{"compound": "Y2B", "space_group": "R-3m, No. 166", "method": "HSE06", "lowest zone-center optical phonon frequency (negative if imaginary) [cm⁻¹]": 129.5}
{"compound": "tI16-B2CO", "method": "AM05", "average ε_∞": 5.124, "mean long-wavelength refractive index": 2.264, "extraordinary minus ordinary refractive index": 0.013}
{"compound": "TiAl3-type Pd3In", "space_group": "I4/mmm", "method": "vdW-DF", "remark": "without LO-TO splitting", "highest-frequency Γ mode without LO–TO splitting [cm⁻¹]": 176}
{"compound": "MgCd5Se4Te2", "space_group": "P3m1, No. 156", "method": "r²SCAN", "lowest zone-center optical phonon frequency (negative if imaginary) [cm⁻¹]": 19.78}